Within rVV10+U, a substitutional Au impurity at the Zn site in lithium niobate-type GeO3Zn (sublattice concentration 1/8) is found to have a net spin moment of the cell of 0.999 μB and a largest spin moment on one atom of 0.510 μB.
Ag substituting for Zn (site 4 of 6) in MgZn3S2Se2 (P3m1) (1 in 18) was studied in DFT-PBEsol (remark: doubtful), where its net spin moment of the cell equals 0.461 μB and its largest spin moment on one atom equals 0.064 μB.